## (010)-oriented monoclinic iron(II) tantalate surface [C2/m], d$_{slab}$ = 7.5 Å
r2SCAN+rVV10 results
maximum spin magnetic moment on a single atom: 3.516 μ_B

## (100)-oriented tetragonal EuLi$_2$GeS$_4$ surface [I$\bar{4}$2m], d$_{slab}$ = 16.2 Å
DFT (PBEsol) results
average nearest-neighbor distance: 2.360 angstrom
film thickness (nucleus to nucleus): 15.75 angstrom
shortest interatomic distance: 2.197 angstrom

## cubic barium iron tantalate [Fm$\bar{3}$m], Fe$_{\mathrm{Ta}}^{0}$ defect, 40-atom supercell
DFT (r2SCAN) results
remark: not the ground state
average outward relaxation of the first-neighbor shell around the defect: -0.049 angstrom
maximum change in position of a host atom: 0.057 angstrom

## tetragonal PdRu$_3$Sc$_4$ [P4/mmm], Pt$_{\mathrm{Pd}}$ defect, 1/4 substitution
hybrid DFT (HSE06) results
substitutional energy: -0.77 eV